DFT results

Task: estimate the rev-vdW-DF2//r2SCAN+rVV10 result for the reaction N-H* + Hf(NMe2)4 → N-Hf(NMe2)3* + HNMe2 (Hf(NMe2)4 = tetrakis(dimethylamido)hafnium) at a full inhibitor layer of phenol (bound by phenol → C6H5O* + H*; 1.7 per nm²), less one molecule per cell, on amorphous Si3N4 with 4.3×10¹⁴ cm⁻² NH2 and 4.3×10¹⁴ cm⁻² NH (slab cell with a surface area of 1.16 nm²) (remark: not checked against measurements; its edge-sharing tetrahedra may be unusually reactive; one patch of a glass that a learned potential made; the slab has a lower form).
Answer: transition-state energy (relative to the separated reactants) -0.50 eV, activation barrier (from the adsorbed state) 0.43 eV, shift of the transition-state energy by the inhibitor (inhibited less uninhibited surface, each at its best site) 0.13 eV, reaction energy (from the separated reactants to the adsorbed products) -1.04 eV and reaction energy (from the separated reactants to the separated products) -0.99 eV

Q: What does r2SCAN+rVV10 give for the reaction Ru(tmm)(CO)3 → C7H5O3Ru* + H* (by C-H scission; Ru(tmm)(CO)3 = tricarbonyl(trimethylenemethane)ruthenium) at a full inhibitor layer of butylphosphonic acid (bound by BuPO3H2 → PC4H10O3* + ½ H2; 5.4 per nm²), less one molecule per cell, on Co(0001) (clean surface) (slab cell with a surface area of 1.47 nm²) (remark: not checked against measurements; an unconfirmed saddle; the inhibitors move aside, over an unknown barrier; the top may be a constrained point on the way into the layer)?
A: The transition-state energy (relative to the separated reactants) is 1.79 eV, the activation barrier (from the adsorbed state) is 2.34 eV and the shift of the transition-state energy by the inhibitor (inhibited less uninhibited surface, each at its best site) is 4.18 eV.

Task: estimate the ωB97M-V//r2SCAN+rVV10 result for the reaction [C4H9S]* + Ru(EtCp)2 → EtCp* + [C4H9S]Ru(EtCp) (Ru(EtCp)2 = bis(ethylcyclopentadienyl)ruthenium) at a full inhibitor layer of butanethiol (bound by BuSH → C4H9S* + H*; 0.7 per nm²) on dried amorphous SiO2, with strained, exposed Si and 1.4 free OH per nm² (1.45 nm² cell) (remark: not checked against measurements; from a constrained structure, not a true saddle; one patch of a glass that a learned potential made; the slab has a lower form).
Answer: transition-state energy (relative to the separated reactants) 2.39 eV and activation barrier (from the adsorbed state) 3.46 eV

Task: estimate the r2SCAN+rVV10 result for the reaction Ru(PhEt)(Et-chd) → Ru(PhEt)* + Et-chd* (Ru(PhEt)(Et-chd) = (1-ethyl-1,4-cyclohexadiene)(ethylbenzene)ruthenium) at a full inhibitor layer of aniline (bound by aniline → C6H6N* + ½ H2; 5.4 per nm²) on Cu(111) (clean surface) (slab cell with a surface area of 1.48 nm²) (remark: not checked against measurements; a surface atom is drawn up, over an unknown barrier; from a constrained structure, not a true saddle).
Answer: transition-state energy (relative to the separated reactants) 3.33 eV, activation barrier (from the adsorbed state) 4.01 eV and shift of the transition-state energy by the inhibitor (inhibited less uninhibited surface, each at its best site) 3.60 eV

Task: estimate the r2SCAN+rVV10 result for the reaction MoO2Cl2 → MoOCl2* + O* at a full inhibitor layer of aniline (bound by aniline → C6H6N* + ½ H2; 4.3 per nm²) on clean NiAl(110) surface (slab cell with a surface area of 0.92 nm²) (remark: not checked against measurements; from a constrained structure, not a true saddle; the inhibitors move aside, over an unknown barrier; the top may be a constrained point on the way into the layer).
Answer: transition-state energy (relative to the separated reactants) 0.68 eV and shift of the transition-state energy by the inhibitor (inhibited less uninhibited surface, each at its best site) 2.76 eV

Q: What does ωB97M-V//r2SCAN+rVV10 give for the reaction GaCl3 → GaCl2* + Cl* at a full inhibitor layer of aniline (bound by aniline + OH* → C6H6N* + H2O; 4.5 per nm²) on amorphous Al2O3 surface bearing 7.2 OH groups per nm² (slab cell with a surface area of 1.11 nm²) (remark: not checked against measurements; one patch of a glass that a learned potential made; the slab has a lower form)?
A: The transition-state energy (relative to the separated reactants) is 0.14 eV, the activation barrier (from the adsorbed state) is 0.71 eV and the shift of the transition-state energy by the inhibitor (inhibited less uninhibited surface, each at its best site) is 2.03 eV.

Q: What does rev-vdW-DF2//r2SCAN+rVV10 give for the reaction MoF6 → MoF5* + F* (with one of the surface's O pulled off it and onto the Mo) on amorphous InGaZnO4 with 6.9 OH per nm² (1.16 nm² cell) (remark: r2SCAN+rVV10 missed its lab check on barriers; an approximate top, which may be no true saddle; one patch of a glass that a learned potential made; other bonds change too; the saddle covers only part of the step; the saddle may be that of another motion; the slab has a lower form)?
A: The transition-state energy (relative to the separated reactants) is -1.70 eV.

Q: What does optB88-vdW//r2SCAN+rVV10 give for the reaction O-[C3H9Si]* + ZrCl4 → O-ZrCl3* + [C3H9Si]Cl at a full inhibitor layer of (dimethylamino)trimethylsilane (bound by SiMe3(NMe2) + H* → SiC3H9* + C2H7N; 2.5 per nm²), less one molecule per cell, on amorphous HfO2 surface bearing 6.7 OH groups per nm² (slab cell with a surface area of 1.19 nm²) (remark: not checked against measurements; one patch of a glass that a learned potential made)?
A: The transition-state energy (relative to the separated reactants) is 0.02 eV, the activation barrier (from the adsorbed state) is 2.13 eV, the reaction energy (from the separated reactants to the adsorbed products) is -1.05 eV and the reaction energy (from the separated reactants to the separated products) is -0.43 eV.

Q: What does r2SCAN+rVV10 give for the reaction Hf(NMe2)4 → Hf(NMe2)3* + NMe2* (Hf(NMe2)4 = tetrakis(dimethylamido)hafnium) at a full inhibitor layer of octylphosphonic acid (bound by OctPO3H2 → PC8H18O3* + ½ H2; 5.4 per nm²) on W(110) (clean surface) (slab cell with a surface area of 1.48 nm²) (remark: not checked against measurements; a surface atom is drawn up, over an unknown barrier; from a constrained structure, not a true saddle; its electronic state is in doubt; the inhibitors move aside, over an unknown barrier)?
A: The transition-state energy (relative to the separated reactants) is 14.84 eV, the activation barrier (from the adsorbed state) is 15.45 eV and the shift of the transition-state energy by the inhibitor (inhibited less uninhibited surface, each at its best site) is 18.43 eV.

Task: estimate the optB88-vdW//r2SCAN+rVV10 result for the reaction Ru(tmm)(CO)3 → Ru(tmm)(CO)2* + CO* (Ru(tmm)(CO)3 = tricarbonyl(trimethylenemethane)ruthenium) at a full inhibitor layer of octylphosphonic acid (bound by OctPO3H2 → PC8H18O3* + ½ H2; 5.7 per nm²), less one molecule per cell, on Ru(0001) (clean surface) (slab cell with a surface area of 1.57 nm²) (remark: not checked against measurements; from a constrained structure, not a true saddle; the inhibitors move aside, over an unknown barrier; the reference layer relaxed to a lower form).
Answer: transition-state energy (relative to the separated reactants) 4.53 eV, activation barrier (from the adsorbed state) 5.37 eV and shift of the transition-state energy by the inhibitor (inhibited less uninhibited surface, each at its best site) 7.68 eV

Q: What does rev-vdW-DF2//r2SCAN+rVV10 give for the reaction MoCl5 → MoCl4* + Cl* at a full inhibitor layer of phenol (bound by phenol → C6H5O* + ½ H2; 5.6 per nm²) on clean TiN(100) surface (slab cell with a surface area of 1.78 nm²) (remark: not checked against measurements; the top may be a constrained point on the way into the layer)?
A: The transition-state energy (relative to the separated reactants) is 4.15 eV and the shift of the transition-state energy by the inhibitor (inhibited less uninhibited surface, each at its best site) is 8.97 eV.

Task: estimate the r2SCAN+rVV10 result for the reaction Hf(NMe2)4 → HfC6H18N3* + C2H6N* (Hf(NMe2)4 = tetrakis(dimethylamido)hafnium) at a full inhibitor layer of butanethiol (bound by BuSH → C4H9S* + ½ H2; 5.0 per nm²), less one molecule per cell, on Mo(110), with half a layer of O in threefold hollows (2×1) (1.82 nm² cell) (remark: not checked against measurements; from a constrained structure, not a true saddle; the inhibitors move aside, over an unknown barrier; the reference layer relaxed to a lower form).
Answer: transition-state energy (relative to the separated reactants) 2.24 eV and activation barrier (from the adsorbed state) 2.96 eV

Q: What does optB88-vdW//r2SCAN+rVV10 give for the reaction Ru(EtCp)* + H2 → RuH(EtCp)* + H* (with that H on an atom that held the fragment) on amorphous WO3 with 4.1 OH per nm² (a model of tungsten's native oxide), carrying the product of O-H* + Ru(EtCp)(NC4H4) → O-Ru(EtCp)* + pyrrole (slab cell with a surface area of 1.46 nm²) (remark: not checked against measurements; one patch of a glass that a learned potential made; the reference surface relaxed to a lower form)?
A: The transition-state energy (relative to the separated reactants) is 0.94 eV and the reaction energy (from the separated reactants to the adsorbed products) is 0.45 eV.

Q: What does rev-vdW-DF2//r2SCAN+rVV10 give for the reaction MoCl5 → MoCl3* + Cl* + Cl* (in which further bonds part too) on hydroxylated wz-ZnO(0001) slab with a bridging OH surface density of 5.6 nm⁻² (slab cell with a surface area of 1.08 nm²) (remark: r2SCAN+rVV10 missed its lab check on barriers; a lower path may exist; other bonds change too; the polar slab has an unscreened field)?
A: The transition-state energy (relative to the separated reactants) is -3.77 eV.

Task: estimate the optB88-vdW//r2SCAN+rVV10 result for the reaction [C2H5O]* + Ru(tmm)(CO)3 → [C2H5O]Ru(tmm)(CO)2* + CO (Ru(tmm)(CO)3 = tricarbonyl(trimethylenemethane)ruthenium) at a full inhibitor layer of ethanol (bound by EtOH + OH* → C2H5O* + H2O; 5.7 per nm²) on Co native oxide surface model: wurtzite CoO(0001), 5.7 OH/nm², all bridging (slab cell with a surface area of 1.40 nm²) (remark: not checked against measurements; from a constrained structure, not a true saddle; this method nearly closes the oxide's gap).
Answer: transition-state energy (relative to the separated reactants) 4.01 eV and activation barrier (from the adsorbed state) 4.50 eV